{"formula": "cubic VFe2Be", "sg": "Fm-3m", "xc": "TPSS", "formation enthalpy [eV per atom]": -0.24}
{"formula": "Li7Ge2", "sg": "Cmmm", "xc": "AM05", "formation enthalpy [eV per atom]": -0.30}
{"formula": "Ag2H2OS", "sg": "Pm", "xc": "PBEsol", "formation enthalpy [eV per atom]": -0.27}
{"formula": "tetragonal TlNaPb2I6", "sg": "P4/mmm", "xc": "PET-MAD-S 1.6 (machine-learned potential)", "formation enthalpy [eV per atom]": -0.85}